Computed values

## CH₃NC(ads) → CH₂NC(ads) + H(ads) on the Mo(111) surface
harmonic transition-state theory on optB88-vdW//rev-vdW-DF2 results
remark: the same calculation in rev-vdW-DF2 missed its lab check on barriers
log10 of the forward rate constant in s⁻¹ (200 °C): 5.5
log10 of the forward rate constant in s⁻¹ (300 °C): 6.7
log10 of the forward rate constant in s⁻¹ (400 °C): 7.6
log10 of the backward rate constant in s⁻¹ (300 °C, per site at unit coverages): 5.6

## amorphous In-Ga-Zn oxide (In:Ga:Zn = 3:1:2), O atom (bonded to 1 In, 1 Ga and 1 Zn at 1.81 to 2.22 Å), defect-free, quenched sample 5
r²SCAN results
remark: such values missed their lab check; a learned potential made the glass; the sign means little, as η is near 1
quadrupole coupling C_Q of ¹⁷O: -3.50 MHz
field-gradient asymmetry η: 0.96

## ruthenium monosilicide (RuSi) in Pm3̄m, Fᵢ, P_HF = P_H₂ = 1 bar, solid solution only, compounds not considered
r2SCAN+rVV10 on rescaled r2SCAN geometries results
remark: not checked against measurements
log10 of the solubility in F atoms per host atom (100 °C): -73.4
log10 of the solubility in F atoms per host atom (400 °C): -42.6
log10 of the solubility in F atoms per host atom (800 °C): -28.3

## wolfram (W) in Im3̄m, under equibiaxial tensile strain in the (110) plane, relaxed along the normal
r²SCAN results
remark: past the first instability in r2SCAN
stiffness of the softest long-wavelength acoustic wave (at 10% biaxial strain): -10.6 GPa

## gaseous GaBr2⁺, singlet, cation of: gallium dibromide
ωB97X-D3(BJ) results
harmonic wavenumber (mode 1 of 4 in ascending order): 88 cm-1
harmonic wavenumber (mode 2 of 4 in ascending order): 92 cm-1
harmonic wavenumber (mode 3 of 4 in ascending order): 266 cm-1
harmonic wavenumber (mode 4 of 4 in ascending order): 486 cm-1

## pristine NiAl (110) facet, surface Al atom (bonded to 6 Ni and 4 Al, and to Ga of the adsorbate; 0.1 Å above the adsorbate-free surface's top heavy atom) beside intact adsorbed GaEt3, adsorbed at an areal density of 1.08/nm²
RPBE ΔSCF on r2SCAN+rVV10 geometries results
remark: its lab check passed, but had no case like this; its calibration, in a metal, may not carry over; at best metastable, as a reacted form is lower
core-level Al 2p3/2 binding energy (from the Fermi level, calibrated to one measured line): 72.80 eV

## RuO(tmm) adsorbed on Ru(10-15), tmm: trimethylenemethane
rev-vdW-DF2 results
net Bader charge on the adsorbate: -0.97 e
work function change on adsorption (one adsorbate per 1.35 nm²): -0.27 eV
highest harmonic wavenumber of the adsorbate: 3048 cm-1

## 3C-SiC in F-43m, Gd on C's site, with the pure elements as reservoirs
r2SCAN with HSE06 band edges results
remark: not converged with the cell's size; the guest's 4f shell is frozen; not checked against measurements
formation energy with Fermi level in mid gap: 9.16 eV
most stable charge with Fermi level in mid gap: 2 e